r²SCAN molecular dynamics predicts that the recoil ejection of AlF from the surface of fluorinated α-Al2O3(1-102), with 8.2 terminal F and 8.2 bridging F per nm² (kick along the outward normal to the group AlF as a whole with ligands that it shared with its neighbours, which has 5 Al-O and 2 F-Al bonds to the surface and whose Al lies 3.19 Å below the highest atom, 1.22 nm² cell at 0 K, one trajectory after a recoil of 21.16 eV) has a force pulling the AlF back (at 59.94 fs) of 2.61 eV/Å, a force pulling the AlF back (at 72.04 fs) of 1.29 eV/Å, a force pulling the AlF back (at 87.09 fs) of 3.46 eV/Å, a force pulling the AlF back (at 105.87 fs) of -7.61 eV/Å, a force pulling the AlF back (at 122.83 fs) of -2.89 eV/Å and a force pulling the AlF back (at 140.15 fs) of 5.67 eV/Å.